amorphous phase of In-Ga-Zn-O with 2:1:3 cation stoichiometry, Zn atom (bonded to 5 O at 1.94 to 2.16 Å), pristine, quenched model 6
functional: HSE06 on r2SCAN geometries
remark: such values missed their lab check; a learned potential made the glass
quadrupole coupling C_Q of ⁶⁷Zn: -15.1 MHz

amorphous In-Ga-Zn oxide (In:Ga:Zn = 5:1:6), Zn atom (bonded to 4 O; 2.43 Å from the defect) at interstitial H (charge +1; as a hydroxyl; nearest metals Zn at 2.4 Å, Zn at 2.4 Å, In at 2.6 Å, Ga at 2.7 Å and In at 2.9 Å)
functional: r²SCAN
remark: such values missed their lab check; a learned potential made the glass; the sign means little, as η is near 1
quadrupole coupling C_Q of ⁶⁷Zn: 13.4 MHz
field-gradient asymmetry η: 0.92

amorphous In-Zn-O with In:Zn = 1:5, Zn atom (neighbours O at 1.95, 1.96 and 2.03 Å; H at 1.68 Å; nearest metal Zn at 2.98 Å; 1.68 Å from the defect) at an O vacancy holding one H (charge +1; as H on metal; the missing O was bonded to 2 In and 2 Zn; nearest metals Zn at 1.9 Å, In at 2.2 Å, In at 2.4 Å, Zn at 2.7 Å and Zn at 3.6 Å)
functional: HSE06 on r2SCAN geometries
remark: such values missed their lab check; a learned potential made the glass
quadrupole coupling C_Q of ⁶⁷Zn: 13.4 MHz
field-gradient asymmetry η: 0.64

amorphous In-Zn oxide (In:Zn = 1:3), Zn atom (bonded to 4 O; 2.71 Å from the defect) at interstitial H (charge -1; as H on metal; nearest metals Zn at 1.5 Å, Zn at 1.8 Å, Zn at 2.1 Å, Zn at 2.7 Å and Zn at 3.1 Å)
functional: HSE06 on r2SCAN geometries
remark: such values missed their lab check; a learned potential made the glass; usually not the lowest form at this charge
quadrupole coupling C_Q of ⁶⁷Zn: -15.7 MHz

amorphous phase of In-Ga-Zn-O with 1:3:2 cation stoichiometry, Zn atom (bonded to 5 O at 1.95 to 2.33 Å), pristine, quenched model 6
functional: HSE06 on r2SCAN geometries
remark: such values missed their lab check; a learned potential made the glass
quadrupole coupling C_Q of ⁶⁷Zn: 21.2 MHz

amorphous Ga-Zn-O with Ga:Zn = 1:1, Zn atom (bonded to 4 O and 1 H; to 4 O without the defect; 1.79 Å from the defect) at interstitial H (charge -1; as H on metal; nearest metals Zn at 1.6 Å, Zn at 1.8 Å, Ga at 2.8 Å, Zn at 2.9 Å and Zn at 2.9 Å)
functional: HSE06 on r2SCAN geometries
remark: such values missed their lab check; a learned potential made the glass; usually not the lowest form at this charge
quadrupole coupling C_Q of ⁶⁷Zn: 25.6 MHz

amorphous In-Zn-O with In:Zn = 5:1, Zn atom (bonded to 5 O at 1.93 to 2.36 Å), pristine, quenched model 3
functional: r²SCAN
remark: such values missed their lab check; a learned potential made the glass
quadrupole coupling C_Q of ⁶⁷Zn: 17.0 MHz
field-gradient asymmetry η: 0.46

amorphous Ga-Zn-O with Ga:Zn = 1:5, Zn atom (bonded to 4 O; 3.65 Å from the defect) at an O vacancy holding one H (charge -1; as H on metal; the missing O was bonded to 4 Zn; nearest metals Zn at 1.6 Å, Zn at 1.8 Å, Zn at 2.1 Å, Zn at 2.3 Å and Zn at 3.1 Å)
functional: LAK on r2SCAN geometries
remark: such values missed their lab check; a learned potential made the glass; it may ionize in a larger cell; metals trap two of the electrons, and in HSE06 such forms are almost never as stable as charge +1
quadrupole coupling C_Q of ⁶⁷Zn: 13.8 MHz